Computed values

Sc4AsP2S in P2/m, No. 10 by r2SCAN (remark: metallic, and in good metals electrons carry most of the heat) → bulk modulus divided by modulus of rigidity 1.42, longitudinal sound velocity 7.14 km s⁻¹, shear sound velocity 4.31 km s⁻¹, mean acoustic wave velocity 4.76 km s⁻¹, Debye temperature 532 K, glass limit of κ_lat 1.2 W m-1 K-1
Ag3PuCl2F6 in P-1 by r2SCAN → magnitude of the spin contribution to the plutonium magnetic moment in the presence of SOC 3.21 μ_B
Ti6Sn2N in Fm-3m, No. 225 by r2SCAN → DOS at E_F with SOC 0.48 per eV per atom
NiRhS4 in P21/c, No. 14 by r2SCAN → intraband plasma frequency 1.86 eV, square root of the mean-square Fermi velocity 2.12 ×10⁵ m/s, electrical resistivity times electron MFP 32.9 ×10⁻¹⁶ Ω m², minimum plasma frequency 1.60 eV, maximum plasma energy ħω_p 2.02 eV, electrical resistivity times electron mean free path (ρ·λ) for transport along the best axis 28.4 ×10⁻¹⁶ Ω m²
PrAs2 in P21/c, No. 14 by r2SCAN shifted to the HSE06 gap → static refractive index n(0) 4.04, high-frequency relative permittivity 16.3, 589 nm refractive index 4.23, optical birefringence (λ → ∞) 0.429, birefringence value (Δn) at λ = 589 nm 0.411, direct absorption onset at α = 1 μm⁻¹ 1.11 eV
walstromite (BaCa2Si3O9) by r2SCAN → energy separation ΔE to the next valence band 0.34 eV
Sr3Mg2Zn9 in Immm, No. 71 by r2SCAN → strontium 4d density of states at the Fermi energy per eV per strontium atom 0.72, zinc 3d density of states at the Fermi energy per eV per zinc atom 0.005
La6GeBi2Te3 in C2/m, No. 12 by r2SCAN+rVV10 → cell volume per atom 34.2 Å3/atom
CeCo(PO4)2 in C2/m, No. 12 by HSE06 → computed minimum vertical gap between the valence and conduction bands 1.56 eV
HfRhPt in P63/mmc by r2SCAN → cell volume per atom 16.3 Å3/atom
Ce4IrBr5 in C2/m, No. 12 by r2SCAN+U → formation energy -1.81 eV atom⁻¹
Ba7Fe7F34 in C2/m by r2SCAN+U shifted to the HSE06 gap → static refractive index n(0) 1.57, high-frequency relative permittivity 2.45, 589 nm refractive index 1.59, optical birefringence (λ → ∞) 0.007, birefringence value (Δn) at λ = 589 nm 0.008, direct absorption onset at α = 1 μm⁻¹ 3.59 eV
C10H10N4 in P-1, No. 2 by r2SCAN+rVV10 shifted to the HSE06 gap → static refractive index n(0) 1.86, high-frequency relative permittivity 3.45, 589 nm refractive index 1.93, optical birefringence (λ → ∞) 0.514, birefringence value (Δn) at λ = 589 nm 0.598, constringence 15
K3CeU3Se8 in R-3m, No. 166 by HSE06 → computed bandgap E_g for a single spin orientation 3.17 eV
Fr2Gd6N2Te7 in C2/m, No. 12 by r2SCAN+rVV10 → computed minimum vertical gap between the valence and conduction bands 1.11 eV, bandgap calculated with spin–orbit coupling (SOC) 0.93 eV
Zn2FeSbO6 in P21/m, No. 11 by r2SCAN+U → E_above_hull 73 meV per atom, crystallographic density D_x 6.45 g/cm³, formation energy with SOC -1.632 eV atom⁻¹